DFT results

PBE predicts that La$_{2}$FeAlO$_{6}$ [P4/mmm] has a net magnetization of 0.2 μB per atom.
PET-OMat-S (machine-learned potential) gives In$_{3}$GaAl$_{2}$N$_{6}$ [P3m1] (+2.4% biaxial strain parallel to (11$\bar{2}$0), zero out-of-plane strain) a strain energy of 16.29 meV atom⁻¹ and a mean in-plane stress (negative in compression) of 7.673 GPa.